Calculated properties

When the gas-phase dissociative electron attachment e⁻ + CHF=CH → CHF + CH⁻ (parent molecule: 2-fluorovinyl radical) is calculated with CCSD(T)//ωB97X-D3(BJ) (remark: not checked against measurements), the thermochemical threshold energy at 0 K is 5.08 eV.
We ran r2SCAN-D4//ωB97X-D3(BJ) on the gas-phase dissociation InMe2(NH2) → InMe(NH2) + CH3 (remark: not checked against measurements) and found that its bond dissociation energy at 0 K is 2.44 eV.
We ran ωB97M-V//ωB97X-D3(BJ) on gaseous NbO2 (name: niobium dioxide) (remark: spin-contaminated) and found that its Nb 5s share of the extra electron's orbital in the relaxed anion is 56 %, its Nb 4d share of the extra electron's orbital in the relaxed anion is 27 %, its share of the extra electron's orbital in the relaxed anion that lies outside the free atoms' occupied shells is 12 % and its root-mean-square radius of the extra electron's orbital in the relaxed anion is 1.9 Å.
We ran r2SCAN+SOC + Boltzmann transport with a constant mean free path on SrAu$_{3}$Ge (#129) (r2SCAN structure) (remark: the same calculation in r2SCAN missed its lab check) and found that its apparent carrier density from the size of the mean Hall coefficient at 295 K is 3.96 ×10²² cm⁻³ and its Hall mobility at 295 K per nm of mean free path is 1.00 cm²/(V s).